Calculated properties

When a Hf atom (bonded to 1 N at 2.01 Å and 6 O at 2.10 to 2.38 Å; bonded to the added N; 2.9 Å into the orthorhombic Hf0.5Zr0.5O2 from the electrode's outer plane that the polarization points towards) at N on O's site (4.0 Å into the orthorhombic Hf0.5Zr0.5O2 from the electrode's outer plane that the polarization points towards) in a stack of orthorhombic Hf0.5Zr0.5O2 between TiN(111) electrodes with 5.6 more O per nm² is calculated with LAK ΔSCF on r2SCAN geometries (remark: atoms' shifts narrowly missed their lab check; one small model of the interface; the oxide has a head-to-head domain wall; a final state screened by an electron from the metal, up to 1 eV under the poorly screened one; the oxide's binding energies are probably too high), the E_B^F(Hf 4f, solid) − E_B^V(Hf 4f, HfF4 gas) is -8.08 eV.
We ran r2SCAN ΔSCF on a Hf atom (bonded to 5 O at 1.99 to 2.41 Å and 1 Mo at 3.44 Å; 2.0 Å from the defect's centre; 2.6 Å into the monoclinic HfO2(010) from the electrode's outer plane) at an O vacancy (1.7 Å into the monoclinic HfO2(010) from the electrode's outer plane) in a stack of Mo(110)/monoclinic HfO2(010)/Mo(110) with an excess of 5.6 O atoms nm⁻² (remark: atoms' shifts narrowly missed their lab check; one small model of the interface; a final state screened by an electron from the metal, up to 1 eV under the poorly screened one; the oxide's binding energies are probably too high) and found that its E_B^F(Hf 4f, solid) − E_B^V(Hf 4f, HfF4 gas) is -9.21 eV.